When the gas-phase dissociation Ir(thd)(CO) → Ir(CO) + thd (thd: 2,2,6,6-tetramethyl-3,5-heptanedionato) is calculated with ωB97M-V//ωB97X-D3(BJ) (remark: not checked against measurements), the bond dissociation energy at 0 K is 3.63 eV.
We ran r2SCAN-D4//ωB97X-D3(BJ) on the gas-phase dissociation OsOCl2 → OsOCl + Cl (remark: not checked against measurements; includes a large, rough spin-orbit shift) and found that its bond dissociation energy at 0 K is 3.83 eV.
We ran ωB97M-V//ωB97X-D3(BJ) on the gas-phase diatomic OsO dissociating to Os + O (remark: not checked against measurements; a ground state's spin is unsure; spin-contaminated; lacks the spin-orbit correction) and found that its bond dissociation energy at 0 K is 4.74 eV.
When the reaction ReO$_2$H(g) → Re(O)H(g) + O(g) is calculated with PBE0-D3(BJ)//ωB97X-D3(BJ) (remark: not checked against measurements; a ground state's spin is unsure), the bond dissociation energy at 0 K is 6.73 eV.
When Fe(CO)$_3$(N$_2$)(g) dissociating to Fe(CO)$_3$(g) and N$_2$(g) is calculated with r2SCAN-D4//ωB97X-D3(BJ) (remark: not checked against measurements), the bond dissociation energy at 0 K is 0.87 eV.
We ran ωB97M-V//ωB97X-D3(BJ) on the reaction RuOCl2(g) → RuCl2(g) + O(g) (remark: not checked against measurements; a ground state's spin is unsure) and found that its bond dissociation energy at 0 K is 4.04 eV.
We ran CCSD(T)//ωB97X-D3(BJ) on the gas-phase dissociation BiPh → Bi + Ph (remark: not checked against measurements) and found that its bond dissociation energy at 0 K is 2.17 eV.
We ran CCSD(T)//ωB97X-D3(BJ) on the reaction IrO$_2$H$_2$(g) → IrO$_2$H(g) + H(g) (remark: not checked against measurements; some of this molecule's thresholds have a large triples correction) and found that its bond dissociation energy at 0 K is 1.68 eV.
When the reaction IrF$_2$Cl(g) → IrF$_2$(g) + Cl(g) is calculated with B2GP-PLYP-D3(BJ)//ωB97X-D3(BJ) (remark: not checked against measurements), the bond dissociation energy at 0 K is 2.51 eV.
We ran r2SCAN-D4//ωB97X-D3(BJ) on the gas-phase dissociation FeCp(SiH3)(CO) → FeCp(CO) + SiH3 (remark: not checked against measurements) and found that its bond dissociation energy at 0 K is 2.11 eV.
We ran CCSD(T)//ωB97X-D3(BJ) on the gas-phase dissociation AlH(OH) → AlH + OH (remark: not checked against measurements) and found that its bond dissociation energy at 0 K is 4.02 eV.
We ran PBE0-D3(BJ)//ωB97X-D3(BJ) on the reaction GeBr$_2$(g) → GeBr(g) + Br(g) (remark: not checked against measurements) and found that its bond dissociation energy at 0 K is 3.46 eV.